At the rev-vdW-DF2 level, trigonal zinc thioaluminate (P-3m1) shows a formation energy of -1.04 eV per atom.

According to PBEsol, trigonal Mg2Y3Al intermetallic (P-3m1) has a formation energy of -0.23 eV per atom.

According to PBEsol, rhombohedral cadmium gallium bismuth oxide (Cd2GaBiO6) (R3) has a formation energy of -1.24 eV per atom.

At the PBEsol level, orthorhombic Ag7In intermetallic (Fmmm) shows a formation energy of -0.04 eV per atom.

According to rev-vdW-DF2, Ge3Bi2Se3Te3 (R3m) has a formation energy of -0.18 eV per atom.

At the OFR2 level, rhombohedral CaY3Al8 intermetallic (R3m) (remark: doubtful: it includes the strain energy of another functional's geometry) shows a formation energy of -0.51 eV per atom.

According to PET-OMat-S (machine-learned potential), Co2Cu3Pt3 (Pm) has a formation energy of -0.03 eV per atom.

According to PBEsol, corundum-type Mg4Ta2O9 (P-3c1) (P-3c1 order with 67% unlike pairs) has a formation energy of -2.87 eV per atom.

According to HSE06, Ta3RhFe2Al3 (P-62m) has a formation energy of -0.22 eV per atom.

At the SCAN level, orthorhombic Al2 Ga1 In1 N3 P1 (Imm2) (remark: doubtful: it includes the strain energy of another functional's geometry) shows a formation energy of -0.62 eV per atom.

At the PET-MAD-S 1.6 (machine-learned potential) level, cubic Ba1 Br6 Si1 (Fm-3m) shows a formation energy of -1.31 eV per atom.

At the r2SCAN level, cubic strontium niobium sulfide (SrNbS3) (Pm-3m) shows a formation energy of -1.57 eV per atom.